bare (111)-oriented silver surface, ordered monolayer of the carboxylic acid C12H24O3 (R-COOH → RCOO* + ½ H2, R = 11-hydroxyundecyl), 5.56 molecules/nm², 2 per cell by optB88-vdW on rev-vdW-DF2 geometries (remark: this kind of calculation missed its lab check; such changes were mostly too negative; noisy by about 0.05 eV) => work function shift relative to the uncoated surface 0.44 eV
bare rutile SnO2(110), ordered monolayer of the carboxylic acid C5H10O2 (R-COOH → RCOO* + H*, R = butyl, H* on a surface anion), 2.33 molecules/nm², 1 per cell by rev-vdW-DF2 (remark: this kind of calculation missed its lab check; sensitive to the slab's thickness; such changes were mostly too negative) => ΔΦ (vacuum level shift, no band bending) -1.92 eV
clean AlN(10-10) surface, ordered monolayer of the amine C18H39N (R-NH2 → RNH2*, R = octadecyl), 4.32 molecules/nm², 2 per cell by rev-vdW-DF2 (remark: this kind of calculation missed its lab check; such changes were mostly too negative; protons moved, so the layer isn't quite the equation's product) => ΔΦ (vacuum level shift, no band bending) -0.51 eV
β-Ga2O3, clean (010) surface, ordered monolayer of the thiol C6H6S (R-SH → RS* + H*, R = phenyl, H* on a surface anion), 1.46 molecules/nm², 1 per cell by optB88-vdW on rev-vdW-DF2 geometries (remark: this kind of calculation missed its lab check; such changes were mostly too negative) => ΔΦ (vacuum level shift, no band bending) -1.12 eV
bare rutile TiO2(110), ordered monolayer of the phosphonic acid C11H23O3P (R-PO(OH)2 → RPO3H* + H*, R = undec-10-enyl, H* on a surface anion), 3.49 molecules/nm², 2 per cell by optB88-vdW on rev-vdW-DF2 geometries (remark: this kind of calculation missed its lab check; sensitive to the slab's thickness; such changes were mostly too negative; protons moved, so the layer isn't quite the equation's product) => ΔΦ (vacuum level shift, no band bending) -1.28 eV
Si(111), with one OH on each top Si atom, ordered monolayer of the aminosilane C12H29NSi (O-H* + R-SiMe2(NMe2) → O-SiMe2R* + HNMe2, R = octyl), 2.61 molecules/nm², 1 per cell by BEEF-vdW on rev-vdW-DF2 geometries (remark: this kind of calculation missed its lab check; such changes were mostly too negative) => ΔΦ (vacuum level shift, no band bending) -0.23 eV
bare (111)-oriented iridium surface, ordered monolayer of the thiol C12H10S (R-SH → RS* + ½ H2, R = biphenyl-4-yl), 4.49 molecules/nm², 2 per cell by BEEF-vdW on rev-vdW-DF2 geometries (remark: this kind of calculation missed its lab check; such changes were mostly too negative) => work function shift relative to the uncoated surface -2.01 eV
clean TiC(100) surface, ordered monolayer of the thiol C18H38S (R-SH → RS* + ½ H2, R = octadecyl), 3.57 molecules/nm², 1 per cell by rev-vdW-DF2 (remark: this kind of calculation missed its lab check; such changes were mostly too negative) => work function shift relative to the uncoated surface -1.79 eV
bare (111)-oriented gold surface, ordered monolayer of the amine C12H27N (R-NH2 → RNH2*, R = dodecyl), 5.49 molecules/nm², 2 per cell by BEEF-vdW on rev-vdW-DF2 geometries (remark: this kind of calculation missed its lab check; such changes were mostly too negative; without the herringbone reconstruction; not every molecule is bonded to the surface) => work function shift relative to the uncoated surface -2.03 eV
bare (0001)-oriented cobalt surface, ordered monolayer of the phosphonic acid C11H26NO3P (R-PO(OH)2 → RPO3H* + ½ H2, R = 11-aminoundecyl), 4.76 molecules/nm², 1 per cell by BEEF-vdW on rev-vdW-DF2 geometries (remark: this kind of calculation missed its lab check; such changes were mostly too negative) => work function shift relative to the uncoated surface -1.93 eV
bare (111)-oriented aluminum surface, ordered monolayer of the amine C18H39N (R-NH2 → RNH2*, R = octadecyl), 4.84 molecules/nm², 1 per cell by r²SCAN+rVV10 on rev-vdW-DF2 geometries (remark: this kind of calculation missed its lab check; such changes were mostly too negative; a thicker slab binds a little more weakly) => work function shift relative to the uncoated surface -2.90 eV
clean MgO(100) surface, ordered monolayer of the thiol C10H5F17S (R-SH → RS* + H*, R = 1H,1H,2H,2H-perfluorodecyl, H* on a surface anion), 3.79 molecules/nm², 2 per cell by BEEF-vdW on rev-vdW-DF2 geometries (remark: this kind of calculation missed its lab check; such changes were mostly too negative; protons moved, so the layer isn't quite the equation's product) => ΔΦ (vacuum level shift, no band bending) 2.16 eV